First-principles data

[Hf(C2O4)(H2O)6]²⁺ in aqueous solution, square antiprismatic, singlet, ligand bound by 2 carboxyl O; ligand, in any protonation state: oxalate
functional: ωB97M-V/SMD//B3LYP-D4 with no outer waters
Hf IAO atomic charge: 1.84 e
intrinsic atomic orbital charge on the oxalate ligand: -1.26 e
average IAO charge per water ligand: 0.24 e
most positive H atomic charge (IAO): 0.452 e